First-principles data

Compound	Space group	Case	Method	Remark	Result
LaRu2Ge2(100) surface	I4/mmm, #139	t_film = 4.3 Å	TM	-	electronic density of states near the Fermi level (within about 0.2 eV) 1.030 states/eV per atom
Pt2B	Pnnm, #58	-	vdW-DF3-opt1	-	electronic density of states near the Fermi level (within about 0.2 eV) 0.232 states/eV per atom
Pt8Ga	I4/mmm	-	r2SCAN	-	electronic density of states near the Fermi level (within about 0.4 eV) 0.904 states/eV per atom
In2Te3	R-3c	(10-11) surface, 9.2 Å film	HSE06	-	EA 4.83 eV
ordered Hf0.5Zr0.5Ir3Ge4	Cm, #8	-	PBEsol	-	enthalpy of formation -0.40 eV/atom
H8CdCuO4Cl4	P-1	S substituting for Cl (2-fold site), 1 in 12	r2SCAN	-	calculated maximum gap around the Fermi energy 2.066 eV; calculated HOMO-LUMO energy gap ΔE_HL 0.743 eV
Ba4SrIn6	P-6m2, #187	neutral nitrogen at an interstitial site (N_i), 33-atom supercell	r2SCAN	-	maximum host-atom displacement Δr_max 0.468 Å
AuBi(110) surface	Fm-3m, #225	t_film = 18.6 Å	LDA	-	calculated energy gap 0.00 eV
Hf2NbVN4	P3m1, #156	substitutional carbon on the nitrogen site (C_N) (next to 3 Nb and 3 V), 1 out of 16	r2SCAN	-	substitutional energy 1.20 eV
TaCo2B4	Immm, #71	-	r2SCAN	-	lattice parameter a 3.027 Å; b lattice parameter 3.120 Å; length of lattice vector c 12.37 Å; mass density 9.722 g/cm3; ⟨d_NN⟩ 1.929 Å; shortest interatomic distance 1.786 Å
BaPb3(0001) surface	R-3m, #166	t_film = 14.2 Å	PBEsol	-	work function 3.21 eV
Fe4Ni	R-3m, #166	-	PBEsol	doubtful	enthalpy of formation 0.05 eV/atom